Within PET-MAD-S 1.6 (machine-learned potential), monoclinic indium aluminum phosphide In3Al2P5 in C2/m, no. 12 is found to have a bulk modulus B of 89 GPa.
A (100)-oriented surface of monoclinic barium calcium copper oxide BaCaCuO3 in C2/m, no. 12 (12.4 Å thick film) was studied in r2SCAN meta-GGA (remark: doubtful), where its workfunction equals 1.86 eV.
Within HSE06 hybrid DFT, a neutral O-site vacancy (V_O) (site 3 of 3) in monoclinic CrBaSeO6 in C2, no. 5 (cell size N_atoms = 27) is found to have a calculated largest gap near EF of 2.166 eV, a calculated HOMO-LUMO gap of 2.166 eV, a net spin magnetisation per cell of 4 Bohr magnetons and a highest spin moment of any atom of 2.024 Bohr magnetons.
A neutral Au interstitial (Au_i) in monoclinic CaPt4Au8 intermetallic in C2/m, no. 12 (26-atom simulation cell, with respect to the elemental phases) was studied in PET-OMAD-S (machine-learned potential), where its E_f equals 1.80 eV.
A substitutional Sb impurity at the Te site (Sb_Te) (3-fold site) in monoclinic MnLaOTe2 in C2/m, no. 12 (1 in every 12 substituted) was studied in r2SCAN meta-GGA (remark: not the ground state), where its cell length a equals 12.30 Å, its b-axis length equals 4.121 Å, its unit-cell edge length c equals 9.166 Å, its mean distance between the dopant and its 3 nearest neighbours equals 2.796 Å and its relative change in volume per atom equals -0.511 %.
Within r2SCAN meta-GGA, a (001)-oriented surface of orthorhombic titanium tantalum silicide Ti2TaSi6 in C222, no. 21 (19.6 Å thick film) is found to have a surface formation energy of 2.07 J/m^2.
orthorhombic CdCu2SiS2Se2 in Fmm2, no. 42 was studied in MACE-MPA-0 (machine-learned potential), where its bulk modulus B equals 62 GPa.
Within r2SCAN+D3(BJ), a 2D sheet of stibnite Sb2S3 in Pnma, no. 62 (thickness of 2 layers) is found to have an EA of 4.06 eV.
Within HSE06 hybrid DFT, rhombohedral Ba4SiGe in R-3m, no. 166 (remark: doubtful) is found to have a calculated largest gap near EF of 0.339 eV.
Within HSE06 hybrid DFT, tetragonal potassium magnesium chloride KMgCl3 in P4/mbm, no. 127 is found to have a calculated largest gap near EF of 5.923 eV and a calculated HOMO-LUMO gap of 5.923 eV.
Neutral interstitial Ar (Ar_i) in tetragonal Sr2Ag3GaAl4 intermetallic in P-4m2, no. 115 (30-atom simulation cell, with respect to the elemental phases) was studied in vdW-DF2 (remark: doubtful: it includes the strain energy of another functional's geometry), where its E_f equals 5.04 eV.
Within HSE06 hybrid DFT, a neutral Al vacancy in Y8GaAl2 in P-1 (33-atom cell) is found to have a density of electronic states g(E) within roughly 0.4 eV on either side of the Fermi level of 0.812 states/eV per atom.